Calculations on Ru(cyclo[C(CH₂CH₂)CHCHCHCH]) adsorbed on Ru(101̄1) with optB88-vdW//rev-vdW-DF2 (remark: the same calculation in rev-vdW-DF2 missed its lab check) yield a formation energy relative to Ru(s), CH₄(g) and H₂(g) of 5.64 eV. Calculations on CH₂CC(ads) on W(110) with rev-vdW-DF2 (remark: this method missed its lab check) yield a formation energy with CH₄(g) and H₂(g) as reference states of 1.98 eV. Calculations on interstitial H near the GeO₂/Ge(001) interface (4.2 Å into the Ge from interface 1, bonded to 2 Ge at charge +1, bonded to 1 Ge at charge -1, Fermi level at the VBM of Ge, against H2 molecules) with HSE06 hybrid DFT (remark: one site in one model; not checked against measurements) yield a ΔE_f, charge state +1 of 1.17 eV and a ΔE_f, charge state 0 of 1.55 eV. Calculations on O_i in a-Ga-Zn-O (Ga:Zn = 1:2) (E_F = E_CBM, μ_O = ½E(O₂), peroxide site, bond lengths at q = 0: O(1)–Ga 1.89 Å, O(1)–Zn 1.98 Å, O(2)–Zn 1.96 and 1.98 Å) with HSE06 (relaxed in HSE06) (remark: a learned potential made the glass; not checked against measurements, and a related check on crystals missed; one site in one model) yield a ΔE_f (charge 0) of 0.75 eV, a ΔE_f (charge -1) of -0.45 eV and a ΔE_f (charge -2) of -1.93 eV. With optB88-vdW//rev-vdW-DF2, we obtain for CCCHCHCHCC adsorbed on Mo(110) (remark: the same calculation in rev-vdW-DF2 missed its lab check) a formation energy with CH₄(g) and H₂(g) as reference states of 6.00 eV. Calculations on interstitial Cl in amorphous InGaZnO4 (at a site where it rests at charge -1 as a chloride ion, with Cl bonded to Ga at 2.59 Å, Zn at 2.60 Å, In at 2.65 Å, In at 2.86 Å, Fermi level at the conduction band minimum, against ½Cl2) with HSE06 hybrid DFT (remark: a learned potential made the glass; not checked against measurements; one site in one model) yield a ΔE_f (charge -1) of 0.45 eV. With RPBE//rev-vdW-DF2, we obtain for Pt(cyclo[C(CH2)CHCHCHCH]) adsorbed on Si-terminated PtSi(011) (axes b < a < c) (remark: the same calculation in rev-vdW-DF2 missed its lab check) a formation energy relative to Pt(s), CH₄(g) and H₂(g) of 6.71 eV. Calculations on F-doped amorphous In-Ga-O (one F_O, In:Ga = 1:2) (replacing O that was bonded to Ga at 1.88, 1.94, 2.03 and 2.07 Å, Fermi energy at the conduction band edge, with respect to ½F₂ and ½O₂) with r2SCAN meta-GGA (remark: a learned potential made the glass; not checked against measurements; one site in one model; includes a lasting rearrangement of the glass) yield a ΔE_f (charge -1) of 0.91 eV. Calculations on CHCHCHCCH adsorption on Si-terminated MnP-type RhSi(011), axes ordered b < a < c with RPBE//rev-vdW-DF2 (remark: the same calculation in rev-vdW-DF2 missed its lab check) yield a formation energy with CH₄(g) and H₂(g) as reference states of 7.88 eV. Calculations on CH₂CH on the (111) surface of rhodium precovered with 6.0 CH₃C species per nm² (periodic surface cell of 1.01 square nanometres) with RPBE//rev-vdW-DF2 (remark: the same calculation in rev-vdW-DF2 missed its lab check on clean surfaces) yield a formation energy with CH₄(g) and H₂(g) as reference states of 3.03 eV and a shift in adsorption energy vs. the clean surface (positive if weaker) of 0.62 eV. With optB88-vdW//rev-vdW-DF2, we obtain for Ti(N(CH3)2)2(NH)Cl2 adsorbed on N/Ti-terminated TiN(100) (remark: the same calculation in rev-vdW-DF2 missed its lab check) a formation energy relative to Ti(s), CH₄(g), NH₃(g), HCl(g) and H₂(g) of -4.38 eV. With HSE06 hybrid DFT, we obtain for fluorine interstitial defect in amorphous In-Ga-Zn oxide of metal composition In:Ga:Zn = 2:1:2 (fluoride site in the -1 state, cation–F distances 2.06 Å (Zn), 2.10 Å (In), 2.14 Å (Zn), E_F at the CB edge, vs. ½F₂) (remark: a learned potential made the glass; not checked against measurements; one site in one model; includes a lasting rearrangement of the glass) a ΔE_f (charge -1) of -2.82 eV. With optB88-vdW//rev-vdW-DF2, we obtain for SiH₃ adsorbed on (100)-oriented CoSi with Co/Si termination after predeposition of 12.8 Si atoms/nm² (periodic surface cell of 1.17 square nanometres) (remark: the same calculation in rev-vdW-DF2 missed its lab check on clean surfaces) a formation energy with SiH₄(g) and H₂(g) as reference states of -0.52 eV and a shift in adsorption energy vs. the clean surface (positive if weaker) of 0.50 eV. With rev-vdW-DF2, we obtain for CHCHCHC adsorbed on the Al-terminated (110) surface of γ-TiAl (remark: this method missed its lab check) a formation energy with CH₄(g) and H₂(g) as reference states of 3.75 eV. Calculations on surface-bound SiBrI on silicon-terminated TaSi₂(101̄2) with rev-vdW-DF2 (remark: this method missed its lab check; some starts fell apart, so it may be short-lived) yield a formation energy (gas-phase reference states: HBr, SiH₄, HI, H₂) of -2.33 eV. Calculations on interstitial O in amorphous In-Ga-Zn oxide (In:Ga:Zn = 10:1:1) (at a site where it rests at charge 0 as a peroxide ion, with O bonded to In at 2.18 Å, In at 2.26 Å, and O bonded to In at 2.16 Å, In at 2.22 Å, Fermi level at the conduction band minimum, against ½O2) with HSE06 (relaxed in HSE06) (remark: a learned potential made the glass; not checked against measurements, and a related check on crystals missed; one site in one model) yield a ΔE_f (charge 0) of 1.08 eV, a ΔE_f (charge -1) of 0.88 eV and a ΔE_f (charge -2) of 0.03 eV. Calculations on CCHCHCHC(ads) on Ni(111) with r2SCAN+rVV10//rev-vdW-DF2 (remark: the same calculation in rev-vdW-DF2 missed its lab check) yield a formation energy with CH₄(g) and H₂(g) as reference states of 5.95 eV. Calculations on CH₂CHCHCHO(ads) on Ir(211) with r2SCAN+rVV10//rev-vdW-DF2 (remark: the same calculation in rev-vdW-DF2 missed its lab check) yield a formation energy (gas-phase references: CH₄, H₂O, H₂) of 2.25 eV. Calculations on oxygen interstitial defect in amorphous In-Ga-Zn oxide of metal composition In:Ga:Zn = 4:1:1 (Fermi level at the CBM, chemical potential set by ½O₂, site forming a peroxide-type O–O dimer in the 0 charge state, one atom with bond lengths of 2.01 Å to Zn and 2.21 and 2.65 Å to In, the other 2.20 and 2.26 Å to In) with HSE06 (relaxed in HSE06) (remark: a learned potential made the glass; not checked against measurements, and a related check on crystals missed; one site in one model) yield a ΔE_f (charge -2) of -0.51 eV. With optB88-vdW//rev-vdW-DF2, we obtain for atomic N adsorbed on Mo/Si-terminated tetragonal MoSi2(110) (remark: the same calculation in rev-vdW-DF2 missed its lab check) a formation energy with NH₃(g) and H₂(g) as reference states of -0.61 eV. With RPBE//rev-vdW-DF2, we obtain for Hf(NH)F adsorbed on Hf/N-terminated HfN(100) (remark: the same calculation in rev-vdW-DF2 missed its lab check) a formation energy relative to Hf(s), HF(g), NH₃(g) and H₂(g) of -2.46 eV. Calculations on NCHO(ads) on Cu(111) with r2SCAN+rVV10//rev-vdW-DF2 (remark: the same calculation in rev-vdW-DF2 missed its lab check) yield a formation energy (gas-phase reference states: NH₃, CH₄, H₂O, H₂) of 2.47 eV. Calculations on Mo(NH3)F adsorbed on Mo/N-terminated β-Mo2N(001) with RPBE//rev-vdW-DF2 (remark: the same calculation in rev-vdW-DF2 missed its lab check) yield a formation energy relative to Mo(s), HF(g), NH₃(g) and H₂(g) of -0.23 eV. With rev-vdW-DF2, we obtain for SiH₃SiHSiH₃ adsorption on Ni-terminated δ-Ni₂Si(100), axes ordered b < a < c (remark: this method missed its lab check; a bond is so stretched that an adsorbate may be little more than its pieces; some starts fell apart, so it may be short-lived) a formation energy with SiH₄(g) and H₂(g) as reference states of -3.85 eV. Calculations on atomic H adsorbed on Al-terminated RuAl(100) precovered with 7.4 Al per nm² (periodic surface cell of 1.07 square nanometres) with r2SCAN+rVV10//rev-vdW-DF2 (remark: the same calculation in rev-vdW-DF2 missed its lab check on clean surfaces) yield a ΔE_form, H₂(g) reference of 0.01 eV and a shift in adsorption energy vs. the clean surface (positive if weaker) of 0.11 eV. With HSE06 hybrid DFT, we obtain for a single F-for-O substitution in an amorphous oxide with cation composition In:Ga:Zn = 5:1:6 (at an O site originally bonded to Zn at 1.97 Å, In at 2.05 Å, In at 2.12 Å, Zn at 2.33 Å, Fermi level at the conduction band minimum, against ½F2 and ½O2) (remark: a learned potential made the glass; not checked against measurements; one site in one model) a ΔE_f (charge +1) of -1.32 eV. Calculations on V_O near the interfaces of a Hf₀.₅Zr₀.₅O₂/SiO₂ bilayer on Si(001) (1.8 Å into the amorphous Hf0.5Zr0.5O2 from interface 3, the second interface of SiO2 with Hf0.5Zr0.5O2, at a site bonded to 1 Hf + 1 Si, Fermi level at the VBM of Si, against O2 molecules) with HSE06 hybrid DFT (remark: one site in one model; not converged with the cell's size; not checked against measurements) yield a ΔE_f, charge state +1 of 7.15 eV. With rev-vdW-DF2, we obtain for NH adsorbed on Si-terminated CoSi2(111) precovered with 5.4 SiCl per nm² (1.12 nm² cell) (remark: this method missed its lab check on clean surfaces) a formation energy with NH₃(g) and H₂(g) as reference states of 0.40 eV and a shift in adsorption energy vs. the clean surface (positive if weaker) of 0.11 eV. Calculations on a single F-for-O substitution in an amorphous oxide with cation composition In:Ga:Zn = 2:2:1 (site: O, original coordination: 3 In (2.05, 2.07, 2.14 Å), Fermi level: CBM, reference states: ½F₂ and ½O₂) with HISS (remark: a learned potential made the glass; not checked against measurements; one site in one model) yield a ΔE_f (charge +1) of -0.74 eV. Calculations on adsorbed Al(CH₃CH(CH₂)CH₃)I on Al₃Sc(111) with mixed Al/Sc termination with rev-vdW-DF2 (remark: this method missed its lab check) yield a formation energy relative to Al(s), CH₄(g), HI(g) and H₂(g) of -0.04 eV. With rev-vdW-DF2, we obtain for AlH(CH₃) adsorbed on CoAl(110) exposing both Al and Co atoms (remark: this method missed its lab check) a ΔE_f vs. Al(s) and CH₄(g) of -1.55 eV. With DD-PBE0, we obtain for F on O's site in amorphous In-Ga oxide (In:Ga = 3:1) (at an O site originally bonded to In at 2.13 Å, In at 2.21 Å, In at 2.31 Å, In at 2.64 Å, Fermi level at the conduction band minimum, against ½F2 and ½O2) (remark: a learned potential made the glass; not checked against measurements; one site in one model) a ΔE_f (charge +1) of -1.57 eV.